Relaxed structures from a DFT study of O on C's site at the coherent twin boundary on (111) in C (Fd-3m)

They can include metastable forms and reference structures, such as a clean host or a free molecule. Learned potentials proposed many of the starting structures, and made any amorphous part.

A guest at one site (C431O), relaxed in r2SCAN:
432
Lattice="7.5515 -4.3599 0 0 8.7197 0 0 0 37.0507" pbc="T T T"
C 3.774 -2.176 1.499
C 6.292 -2.176 1.499
C 0 0.003 1.501
C 2.519 0.003 1.5
C 5.034 0.003 1.503
C 1.26 2.184 1.499
C 3.778 2.184 1.499
C 6.293 2.181 1.5
C 0 4.36 1.499
C 2.518 4.363 1.503
C 5.033 4.363 1.5
C 1.259 6.541 1.5
C 5.03 -2.9 2.009
C 1.261 -0.725 2.012
C 3.775 -0.723 2.016
C 6.292 -0.724 2.016
C 0 1.459 2.011
C 2.522 1.459 2.009
C 5.034 1.456 2.017
C 1.259 3.636 2.016
C 3.776 3.636 2.016
C 6.291 3.635 2.012
C 0 5.81 2.01
C 2.517 5.816 2.017
C 5.028 -2.898 3.545
C 1.262 -0.726 3.549
C 0 1.462 3.547
C 2.524 1.461 3.545
C 6.289 3.634 3.549
C 0 5.807 3.546
C 3.775 -0.723 3.561
C 6.292 -0.723 3.56
C 5.034 1.455 3.561
C 1.26 3.636 3.56
C 3.777 3.637 3.561
C 2.518 5.815 3.561
C 6.278 -3.618 4.045
C 1.274 0.741 4.045
C 0 7.25 4.047
C 2.518 -1.451 4.074
C 5.033 -1.449 4.073
C 3.773 0.73 4.073
C 6.292 0.729 4.073
C 0 2.912 4.072
C 2.519 2.911 4.073
C 5.034 2.909 4.074
C 1.259 5.088 4.073
C 3.778 5.09 4.073
C 6.296 -3.625 5.588
C 2.515 -1.452 5.621
C 5.036 -1.451 5.62
C 1.255 0.735 5.588
C 3.767 0.729 5.621
C 6.292 0.732 5.619
C 0 2.911 5.618
C 2.515 2.909 5.62
C 5.036 2.908 5.621
C 1.26 5.091 5.619
C 3.785 5.088 5.621
C 0 7.271 5.587
C 0 0.012 5.85
C 3.779 -2.178 6.136
C 6.3 -2.176 6.134
C 2.498 0 6.133
C 5.027 0.004 6.134
C 1.252 2.184 6.134
C 3.772 2.181 6.136
C 6.293 2.186 6.134
C 0 4.365 6.134
C 2.525 4.364 6.134
C 5.054 4.359 6.133
C 1.258 6.546 6.134
C 3.781 -2.184 7.681
C 6.295 -2.154 7.686
C 2.471 -0.001 7.68
C 5.012 0.008 7.678
C 6.282 2.147 7.687
C 1.257 2.206 7.686
C 3.77 2.176 7.681
C 0 4.362 7.679
C 2.54 4.368 7.678
C 5.081 4.359 7.68
C 1.269 6.507 7.687
O 0 8.451 7.848
C 5.054 -2.907 8.205
C 3.756 -0.731 8.2
C 6.269 -0.704 8.196
C 5.018 1.442 8.2
C 2.497 1.453 8.205
C 3.796 3.629 8.2
C 1.283 3.656 8.196
C 0 5.794 8.204
C 2.533 5.802 8.2
C 0 1.73 8.301
C 6.298 3.55 8.255
C 1.254 7.91 8.255
C 5.041 -2.911 9.771
C 3.773 -0.731 9.769
C 6.284 -0.722 9.769
C 2.511 1.449 9.771
C 5.028 1.445 9.772
C 0 1.492 9.772
C 1.267 3.637 9.769
C 3.779 3.628 9.769
C 6.284 3.61 9.794
C 0 5.803 9.775
C 2.524 5.805 9.772
C 1.268 7.97 9.794
C 6.288 -2.173 10.301
C 2.519 -0.006 10.293
C 5.03 -0.003 10.289
C 1.264 2.187 10.301
C 3.773 2.175 10.287
C 6.29 2.165 10.301
C 0 4.355 10.288
C 2.522 4.357 10.289
C 5.033 4.353 10.293
C 1.262 6.525 10.301
C 3.778 6.535 10.287
C 0 8.717 10.278
C 6.29 -2.179 11.834
C 2.518 -0.004 11.831
C 5.032 -0.004 11.83
C 1.262 2.18 11.834
C 3.775 2.176 11.829
C 6.292 2.17 11.835
C 0 4.355 11.83
C 2.52 4.356 11.83
C 5.034 4.356 11.831
C 1.26 6.53 11.835
C 3.777 6.536 11.829
C 0 8.719 11.824
C 5.033 -1.456 12.346
C 1.259 0.724 12.342
C 3.775 0.723 12.344
C 6.292 0.72 12.346
C 0 2.904 12.346
C 2.519 2.904 12.346
C 5.034 2.902 12.344
C 1.259 5.08 12.346
C 3.776 5.083 12.344
C 6.293 5.084 12.342
C 0 7.262 12.342
C 2.518 7.261 12.344
C 5.033 -1.456 13.885
C 1.258 0.723 13.883
C 3.776 0.723 13.884
C 6.293 0.722 13.885
C 0 2.904 13.885
C 2.519 2.904 13.885
C 5.034 2.903 13.884
C 1.259 5.082 13.885
C 3.776 5.083 13.884
C 6.293 5.083 13.883
C 0 7.263 13.883
C 2.518 7.263 13.884
C 3.775 -0.73 14.398
C 6.293 -0.73 14.399
C 0 1.45 14.397
C 5.034 1.45 14.398
C 2.517 1.45 14.397
C 1.259 3.63 14.399
C 3.776 3.63 14.398
C 6.293 3.63 14.396
C 0 5.809 14.397
C 2.517 5.81 14.398
C 5.034 5.81 14.397
C 1.259 7.99 14.396
C 3.776 -0.729 15.938
C 6.293 -0.73 15.938
C 0 1.45 15.937
C 2.517 1.45 15.937
C 5.034 1.45 15.938
C 1.259 3.63 15.938
C 3.776 3.63 15.938
C 6.293 3.63 15.937
C 0 5.81 15.937
C 2.517 5.81 15.938
C 5.035 5.81 15.937
C 1.259 7.99 15.937
C 6.293 -2.183 16.451
C 2.517 -0.003 16.451
C 5.034 -0.003 16.451
C 1.259 2.177 16.451
C 3.776 2.177 16.451
C 6.293 2.177 16.45
C 0 4.357 16.451
C 2.517 4.357 16.451
C 5.035 4.357 16.451
C 1.259 6.537 16.45
C 3.776 6.537 16.451
C 0 8.717 16.45
C 6.293 -2.182 17.991
C 2.517 -0.002 17.991
C 5.034 -0.002 17.991
C 1.259 2.177 17.991
C 3.776 2.177 17.991
C 6.293 2.178 17.99
C 0 4.357 17.991
C 2.517 4.357 17.991
C 5.035 4.357 17.991
C 1.259 6.537 17.99
C 3.776 6.537 17.991
C 0 8.717 17.99
C 5.034 -1.456 18.504
C 1.259 0.724 18.504
C 3.776 0.724 18.504
C 6.293 0.724 18.504
C 0 2.904 18.504
C 2.517 2.904 18.504
C 5.035 2.904 18.504
C 1.259 5.084 18.504
C 3.776 5.084 18.504
C 6.293 5.084 18.504
C 0 7.264 18.504
C 2.517 7.264 18.504
C 5.034 -1.455 20.044
C 1.259 0.725 20.044
C 3.776 0.725 20.044
C 6.293 0.725 20.044
C 0 2.905 20.044
C 2.517 2.905 20.044
C 5.034 2.905 20.044
C 1.259 5.085 20.044
C 3.776 5.085 20.044
C 6.293 5.085 20.044
C 0 7.264 20.044
C 2.517 7.264 20.044
C 3.776 -0.728 20.557
C 6.293 -0.728 20.557
C 0 1.451 20.557
C 2.517 1.451 20.557
C 5.034 1.451 20.557
C 1.259 3.631 20.557
C 3.776 3.631 20.557
C 6.293 3.631 20.557
C 0 5.811 20.557
C 2.517 5.811 20.557
C 5.034 5.811 20.557
C 1.259 7.991 20.557
C 3.776 -0.728 22.097
C 6.293 -0.728 22.097
C 0 1.452 22.097
C 2.517 1.452 22.097
C 5.034 1.452 22.097
C 1.259 3.632 22.097
C 3.776 3.632 22.097
C 6.293 3.632 22.097
C 0 5.812 22.097
C 2.517 5.812 22.097
C 5.034 5.812 22.097
C 1.259 7.992 22.097
C 6.293 -2.181 22.61
C 2.517 -0.001 22.61
C 5.034 -0.001 22.61
C 1.259 2.179 22.61
C 3.776 2.179 22.61
C 6.293 2.179 22.61
C 0 4.359 22.61
C 2.517 4.359 22.61
C 5.034 4.359 22.61
C 1.259 6.538 22.61
C 3.776 6.538 22.61
C 0 8.718 22.61
C 3.776 -2.181 24.15
C 6.293 -2.181 24.15
C 0 -0.001 24.15
C 2.517 -0.001 24.15
C 5.034 -0.001 24.15
C 1.259 2.179 24.15
C 3.776 2.179 24.15
C 6.293 2.179 24.15
C 0 4.359 24.15
C 2.517 4.359 24.15
C 5.034 4.359 24.15
C 1.259 6.539 24.15
C 6.293 -3.634 24.663
C 2.517 -1.454 24.663
C 5.034 -1.454 24.663
C 1.259 0.726 24.663
C 3.776 0.726 24.663
C 6.293 0.726 24.663
C 0 2.906 24.663
C 2.517 2.906 24.663
C 5.034 2.906 24.663
C 1.259 5.086 24.663
C 3.776 5.086 24.663
C 0 7.266 24.663
C 6.293 -3.634 26.202
C 2.517 -1.454 26.202
C 5.034 -1.454 26.202
C 1.259 0.726 26.202
C 3.776 0.726 26.202
C 6.293 0.726 26.202
C 0 2.906 26.202
C 2.517 2.906 26.202
C 5.034 2.906 26.202
C 1.259 5.086 26.202
C 3.776 5.086 26.202
C 0 7.266 26.202
C 5.034 -2.907 26.719
C 1.259 -0.727 26.719
C 3.776 -0.727 26.719
C 6.293 -0.727 26.719
C 0 1.453 26.719
C 2.517 1.453 26.719
C 5.034 1.453 26.719
C 1.259 3.633 26.719
C 3.776 3.633 26.719
C 6.293 3.633 26.719
C 0 5.813 26.719
C 2.517 5.813 26.719
C 5.034 -2.906 28.283
C 1.259 -0.726 28.283
C 3.776 -0.726 28.283
C 6.293 -0.726 28.283
C 0 1.453 28.283
C 2.517 1.453 28.283
C 5.034 1.453 28.283
C 1.259 3.633 28.283
C 3.776 3.633 28.283
C 6.293 3.633 28.283
C 0 5.813 28.283
C 2.517 5.813 28.283
C 6.293 -3.633 28.799
C 2.517 -1.453 28.8
C 5.034 -1.453 28.799
C 1.259 0.727 28.799
C 3.776 0.727 28.799
C 6.293 0.727 28.799
C 0 2.907 28.8
C 2.517 2.907 28.799
C 5.034 2.907 28.8
C 1.259 5.087 28.799
C 3.776 5.087 28.799
C 0 7.267 28.799
C 6.293 -3.632 30.338
C 2.517 -1.453 30.338
C 5.034 -1.453 30.338
C 1.259 0.727 30.338
C 3.776 0.727 30.338
C 6.293 0.727 30.338
C 0 2.907 30.338
C 2.517 2.907 30.338
C 5.034 2.907 30.338
C 1.259 5.087 30.338
C 3.776 5.087 30.338
C 0 7.267 30.338
C 3.776 -2.179 30.851
C 6.293 -2.179 30.851
C 0 0.001 30.851
C 2.517 0.001 30.851
C 5.034 0.001 30.851
C 1.259 2.181 30.851
C 3.776 2.181 30.851
C 6.293 2.181 30.852
C 0 4.361 30.851
C 2.517 4.361 30.851
C 5.034 4.361 30.851
C 1.259 6.541 30.852
C 3.776 -2.179 32.391
C 6.293 -2.179 32.391
C 0 0.001 32.391
C 2.517 0.001 32.391
C 5.034 0.001 32.391
C 1.259 2.181 32.391
C 3.776 2.181 32.391
C 6.293 2.181 32.391
C 0 4.361 32.391
C 2.517 4.361 32.391
C 5.035 4.361 32.391
C 1.259 6.541 32.391
C 5.034 -2.905 32.905
C 1.259 -0.725 32.905
C 3.776 -0.725 32.904
C 6.293 -0.725 32.904
C 0 1.455 32.904
C 2.517 1.455 32.905
C 5.035 1.455 32.904
C 1.259 3.635 32.904
C 3.776 3.635 32.904
C 6.293 3.635 32.904
C 0 5.814 32.905
C 2.517 5.814 32.904
C 5.034 -2.905 34.445
C 1.259 -0.725 34.444
C 3.776 -0.725 34.444
C 6.293 -0.725 34.444
C 0 1.455 34.444
C 2.517 1.455 34.445
C 5.035 1.455 34.444
C 1.259 3.635 34.444
C 3.776 3.635 34.444
C 6.293 3.635 34.444
C 0 5.815 34.445
C 2.517 5.815 34.444
C 6.293 -3.631 34.958
C 2.517 -1.451 34.957
C 5.034 -1.451 34.958
C 1.259 0.729 34.958
C 3.776 0.729 34.958
C 6.293 0.728 34.958
C 0 2.908 34.957
C 2.518 2.909 34.958
C 5.035 2.909 34.957
C 1.259 5.088 34.958
C 3.776 5.088 34.958
C 0 7.268 34.958
C 6.293 -3.631 36.498
C 2.517 -1.451 36.497
C 5.034 -1.451 36.498
C 1.259 0.729 36.498
C 3.776 0.729 36.498
C 6.293 0.728 36.498
C 0 2.909 36.497
C 2.518 2.909 36.498
C 5.035 2.909 36.497
C 1.259 5.088 36.498
C 3.775 5.089 36.498
C 0 7.268 36.498
C 3.774 -2.177 37.01
C 6.292 -2.177 37.01
C 0 0.002 37.012
C 2.518 0.003 37.011
C 5.034 0.002 37.012
C 1.259 2.183 37.01
C 3.778 2.183 37.01
C 6.293 2.181 37.011
C 0 4.36 37.01
C 2.517 4.362 37.012
C 5.034 4.362 37.011
C 1.259 6.541 37.011

A guest at one site (C431O), relaxed in r2SCAN:
432
Lattice="7.5515 -4.3599 0 0 8.7197 0 0 0 37.0507" pbc="T T T"
C 3.773 -2.176 1.499
C 6.291 -2.175 1.496
C 0 0.002 1.503
C 2.517 0.003 1.502
C 5.033 0.003 1.502
C 1.261 2.184 1.496
C 3.779 2.184 1.499
C 6.294 2.18 1.502
C 0 4.358 1.495
C 2.519 4.363 1.502
C 5.035 4.362 1.502
C 1.258 6.54 1.502
C 5.03 -2.9 2.008
C 1.257 -0.725 2.02
C 3.774 -0.723 2.016
C 6.291 -0.725 2.013
C 0 1.461 2.006
C 2.522 1.459 2.008
C 5.034 1.456 2.017
C 1.261 3.635 2.013
C 3.778 3.637 2.016
C 6.295 3.635 2.02
C 0 5.804 2.006
C 2.518 5.816 2.017
C 5.027 -2.896 3.543
C 0 1.47 3.539
C 2.525 1.464 3.543
C 0 5.798 3.536
C 1.257 -0.726 3.565
C 3.771 -0.722 3.56
C 6.289 -0.723 3.555
C 5.034 1.455 3.561
C 1.263 3.637 3.555
C 3.781 3.638 3.56
C 6.295 3.634 3.565
C 2.518 5.815 3.561
C 6.284 -3.61 4.043
C 1.268 0.75 4.043
C 2.513 -1.45 4.077
C 5.028 -1.446 4.071
C 3.772 0.732 4.073
C 6.288 0.722 4.071
C 0 2.918 4.068
C 2.524 2.913 4.071
C 5.039 2.91 4.077
C 1.264 5.082 4.071
C 3.78 5.091 4.073
C 0 7.239 4.07
C 0 7.003 5.538
C 6.294 -3.545 5.557
C 5.018 -1.441 5.619
C 3.757 0.732 5.619
C 6.272 0.704 5.623
C 1.258 0.815 5.557
C 0 2.927 5.616
C 2.534 2.918 5.619
C 5.054 2.908 5.619
C 1.28 5.064 5.623
C 3.795 5.092 5.619
C 2.498 7.267 5.619
O 0 0.268 5.932
C 3.77 -2.176 6.137
C 6.282 -2.146 6.128
C 2.471 0.003 6.136
C 5.013 -0.007 6.136
C 1.27 2.214 6.128
C 3.782 2.184 6.137
C 6.296 2.153 6.134
C 0 4.358 6.138
C 2.539 4.353 6.136
C 5.081 4.363 6.136
C 1.256 6.513 6.134
C 6.293 -2.188 7.682
C 2.497 0.001 7.683
C 5.028 -0.005 7.68
C 1.259 2.172 7.682
C 3.779 2.178 7.681
C 6.299 2.174 7.685
C 0 4.354 7.682
C 2.524 4.355 7.68
C 5.055 4.361 7.683
C 1.253 6.534 7.685
C 3.773 6.538 7.681
C 0 8.705 7.932
C 5.037 -2.908 8.2
C 3.768 -0.728 8.197
C 6.292 -0.733 8.199
C 0 1.443 8.227
C 5.037 1.449 8.2
C 2.515 1.452 8.2
C 1.261 3.627 8.199
C 3.785 3.632 8.197
C 6.299 3.625 8.228
C 0 5.807 8.203
C 2.515 5.809 8.2
C 1.253 7.985 8.228
C 3.775 -0.73 9.769
C 6.292 -0.729 9.77
C 2.515 1.449 9.771
C 5.033 1.447 9.77
C 0 1.466 9.798
C 1.26 3.631 9.77
C 3.777 3.63 9.769
C 6.28 3.619 9.801
C 0 5.81 9.773
C 2.519 5.807 9.77
C 5.037 5.809 9.771
C 1.272 7.979 9.801
C 6.292 -2.179 10.297
C 2.521 -0.005 10.297
C 5.033 -0.004 10.286
C 1.26 2.181 10.297
C 3.775 2.175 10.286
C 6.29 2.171 10.298
C 0 4.357 10.287
C 2.519 4.356 10.286
C 5.031 4.355 10.297
C 1.262 6.531 10.298
C 3.777 6.535 10.286
C 0 8.715 10.31
C 6.29 -2.181 11.834
C 2.521 -0.002 11.834
C 5.034 -0.004 11.829
C 1.262 2.179 11.834
C 3.776 2.176 11.829
C 6.292 2.172 11.835
C 0 4.356 11.83
C 2.518 4.356 11.829
C 5.031 4.358 11.834
C 1.26 6.532 11.835
C 3.776 6.536 11.829
C 0 8.716 11.84
C 5.033 -1.456 12.345
C 1.261 0.724 12.348
C 3.777 0.724 12.345
C 6.293 0.721 12.346
C 0 2.904 12.346
C 2.519 2.904 12.345
C 5.034 2.902 12.345
C 1.259 5.081 12.346
C 3.775 5.084 12.345
C 6.292 5.084 12.348
C 0 7.261 12.348
C 2.518 7.262 12.345
C 5.034 -1.456 13.886
C 1.26 0.724 13.887
C 3.777 0.724 13.886
C 6.293 0.722 13.886
C 0 2.904 13.886
C 2.518 2.904 13.886
C 5.034 2.903 13.886
C 1.259 5.082 13.886
C 3.775 5.084 13.886
C 6.292 5.084 13.887
C 0 7.262 13.887
C 2.518 7.263 13.886
C 3.776 -0.729 14.399
C 6.293 -0.73 14.399
C 5.035 1.45 14.399
C 0 1.45 14.399
C 2.518 1.451 14.399
C 1.259 3.63 14.399
C 3.776 3.63 14.399
C 6.293 3.63 14.399
C 0 5.809 14.399
C 2.517 5.81 14.399
C 5.034 5.81 14.399
C 1.259 7.99 14.399
C 3.776 -0.729 15.939
C 6.293 -0.73 15.939
C 0 1.451 15.939
C 2.518 1.451 15.939
C 5.035 1.45 15.939
C 1.259 3.63 15.939
C 3.776 3.631 15.939
C 6.293 3.63 15.939
C 0 5.81 15.939
C 2.517 5.81 15.939
C 5.034 5.811 15.939
C 1.259 7.99 15.939
C 6.293 -2.183 16.452
C 2.518 -0.003 16.452
C 5.035 -0.003 16.452
C 1.259 2.177 16.452
C 3.776 2.177 16.452
C 6.293 2.177 16.452
C 0 4.357 16.452
C 2.517 4.357 16.452
C 5.035 4.357 16.452
C 1.259 6.537 16.452
C 3.776 6.537 16.452
C 0 8.717 16.452
C 6.293 -2.182 17.992
C 2.517 -0.002 17.992
C 5.035 -0.002 17.992
C 1.259 2.177 17.992
C 3.776 2.178 17.992
C 6.293 2.178 17.992
C 0 4.357 17.992
C 2.517 4.357 17.992
C 5.035 4.358 17.992
C 1.259 6.537 17.992
C 3.776 6.537 17.992
C 0 8.717 17.992
C 5.035 -1.456 18.505
C 1.259 0.724 18.505
C 3.776 0.724 18.505
C 6.293 0.724 18.505
C 0 2.904 18.505
C 2.517 2.904 18.505
C 5.035 2.904 18.505
C 1.259 5.084 18.505
C 3.776 5.084 18.505
C 6.293 5.084 18.505
C 0 7.264 18.505
C 2.517 7.264 18.505
C 5.035 -1.455 20.045
C 1.259 0.725 20.045
C 3.776 0.725 20.045
C 6.293 0.725 20.045
C 0 2.905 20.045
C 2.517 2.905 20.045
C 5.035 2.905 20.045
C 1.259 5.085 20.045
C 3.776 5.085 20.045
C 6.293 5.085 20.045
C 0 7.265 20.045
C 2.517 7.265 20.045
C 3.776 -0.728 20.558
C 6.293 -0.728 20.558
C 0 1.451 20.558
C 2.517 1.451 20.558
C 5.035 1.451 20.558
C 1.259 3.631 20.558
C 3.776 3.631 20.558
C 6.293 3.631 20.558
C 0 5.811 20.558
C 2.517 5.811 20.558
C 5.035 5.811 20.558
C 1.259 7.991 20.558
C 3.776 -0.728 22.098
C 6.293 -0.728 22.098
C 0 1.452 22.098
C 2.517 1.452 22.098
C 5.035 1.452 22.098
C 1.259 3.632 22.098
C 3.776 3.632 22.098
C 6.293 3.632 22.098
C 0 5.812 22.098
C 2.517 5.812 22.098
C 5.035 5.812 22.098
C 1.259 7.992 22.098
C 6.293 -2.181 22.611
C 2.517 -0.001 22.611
C 5.035 -0.001 22.611
C 1.259 2.179 22.611
C 3.776 2.179 22.611
C 6.293 2.179 22.611
C 0 4.358 22.611
C 2.517 4.358 22.611
C 5.035 4.358 22.611
C 1.259 6.538 22.611
C 3.776 6.538 22.611
C 0 8.718 22.611
C 3.776 -2.181 24.151
C 6.293 -2.181 24.151
C 0 -0.001 24.151
C 2.517 -0.001 24.151
C 5.035 -0.001 24.151
C 1.259 2.179 24.151
C 3.776 2.179 24.151
C 6.293 2.179 24.151
C 0 4.359 24.151
C 2.517 4.359 24.151
C 5.035 4.359 24.151
C 1.259 6.539 24.151
C 6.293 -3.634 24.664
C 2.517 -1.454 24.664
C 5.035 -1.454 24.664
C 1.259 0.726 24.664
C 3.776 0.726 24.664
C 6.293 0.726 24.664
C 0 2.906 24.664
C 2.517 2.906 24.664
C 5.035 2.906 24.664
C 1.259 5.086 24.664
C 3.776 5.086 24.664
C 0 7.266 24.664
C 6.293 -3.634 26.203
C 2.517 -1.454 26.203
C 5.035 -1.454 26.203
C 1.259 0.726 26.203
C 3.776 0.726 26.203
C 6.293 0.726 26.203
C 0 2.906 26.203
C 2.517 2.906 26.203
C 5.035 2.906 26.203
C 1.259 5.086 26.203
C 3.776 5.086 26.203
C 0 7.266 26.203
C 5.035 -2.907 26.72
C 1.259 -0.727 26.72
C 3.776 -0.727 26.72
C 6.293 -0.727 26.72
C 0 1.453 26.72
C 2.517 1.453 26.72
C 5.035 1.453 26.72
C 1.259 3.633 26.72
C 3.776 3.633 26.72
C 6.293 3.633 26.72
C 0 5.813 26.72
C 2.517 5.813 26.72
C 5.035 -2.907 28.283
C 1.259 -0.727 28.283
C 3.776 -0.727 28.284
C 6.293 -0.727 28.284
C 0 1.453 28.283
C 2.517 1.453 28.283
C 5.035 1.453 28.284
C 1.259 3.633 28.284
C 3.776 3.633 28.284
C 6.293 3.633 28.283
C 0 5.813 28.283
C 2.517 5.813 28.284
C 6.293 -3.633 28.8
C 2.517 -1.453 28.8
C 5.035 -1.453 28.8
C 1.259 0.727 28.8
C 3.776 0.727 28.8
C 6.293 0.727 28.8
C 0 2.907 28.8
C 2.517 2.907 28.8
C 5.035 2.907 28.8
C 1.259 5.087 28.8
C 3.776 5.087 28.8
C 0 7.267 28.8
C 6.293 -3.633 30.339
C 2.517 -1.453 30.339
C 5.035 -1.453 30.339
C 1.259 0.727 30.339
C 3.776 0.727 30.339
C 6.293 0.727 30.339
C 0 2.907 30.339
C 2.517 2.907 30.339
C 5.035 2.907 30.339
C 1.259 5.087 30.339
C 3.776 5.087 30.339
C 0 7.267 30.339
C 3.776 -2.179 30.852
C 6.293 -2.179 30.852
C 0 0.001 30.852
C 2.517 0.001 30.852
C 5.035 0.001 30.852
C 1.259 2.181 30.852
C 3.776 2.181 30.852
C 6.293 2.18 30.852
C 0 4.36 30.852
C 2.517 4.36 30.852
C 5.035 4.36 30.852
C 1.259 6.54 30.852
C 3.776 -2.179 32.392
C 6.293 -2.179 32.392
C 0 0.001 32.392
C 2.517 0.001 32.392
C 5.035 0.001 32.392
C 1.259 2.181 32.392
C 3.776 2.181 32.392
C 6.293 2.181 32.392
C 0 4.361 32.392
C 2.518 4.361 32.392
C 5.035 4.361 32.392
C 1.259 6.541 32.392
C 5.035 -2.906 32.905
C 1.259 -0.726 32.905
C 3.776 -0.725 32.905
C 6.293 -0.726 32.905
C 0 1.454 32.905
C 2.517 1.454 32.905
C 5.035 1.454 32.905
C 1.259 3.634 32.905
C 3.776 3.634 32.905
C 6.293 3.634 32.905
C 0 5.814 32.905
C 2.518 5.814 32.905
C 5.035 -2.905 34.445
C 1.259 -0.725 34.445
C 3.776 -0.725 34.445
C 6.293 -0.725 34.444
C 0 1.454 34.444
C 2.517 1.455 34.445
C 5.035 1.455 34.445
C 1.259 3.635 34.444
C 3.776 3.635 34.445
C 6.293 3.635 34.445
C 0 5.815 34.445
C 2.517 5.815 34.445
C 6.293 -3.632 34.958
C 2.517 -1.452 34.958
C 5.034 -1.451 34.958
C 1.259 0.728 34.958
C 3.776 0.728 34.958
C 6.293 0.728 34.958
C 0 2.908 34.957
C 2.518 2.908 34.958
C 5.035 2.908 34.958
C 1.259 5.088 34.958
C 3.776 5.088 34.958
C 0 7.268 34.959
C 6.293 -3.631 36.498
C 2.517 -1.451 36.498
C 5.034 -1.451 36.497
C 1.259 0.728 36.498
C 3.776 0.729 36.499
C 6.293 0.728 36.498
C 0 2.908 36.495
C 2.518 2.909 36.497
C 5.035 2.909 36.498
C 1.259 5.088 36.498
C 3.776 5.089 36.499
C 0 7.268 36.499
C 3.774 -2.177 37.011
C 6.292 -2.177 37.009
C 0 0.002 37.013
C 2.517 0.002 37.012
C 5.034 0.002 37.012
C 1.26 2.183 37.009
C 3.778 2.183 37.011
C 6.293 2.182 37.012
C 0 4.359 37.008
C 2.518 4.362 37.012
C 5.035 4.362 37.012
C 1.259 6.542 37.012
